Calculated properties

Q: What does r²SCAN on HSE06 geometries give for F on O's site in monoclinic ZrO2 in P21/c (charge 0, spin 1/2, on the O site with 3 Zr at a mean 2.09 Å, about C1 symmetry, nucleus: Zr with 7 O at 2.03 to 2.29 Å, 3.95 Å from the atom with the most spin) (remark: hardly checked against measurements for such a metal; much of the isotropic part may be the PAW potential's error; the isotropic part is numerically unsure by about 3 MHz; the orbital term is left out, and may be large; the isotropic part lacks core polarization; in a test radical the isotropic part was over 25% off the all-electron value)?
A: The isotropic ⁹¹Zr hyperfine coupling a is 6.43 MHz.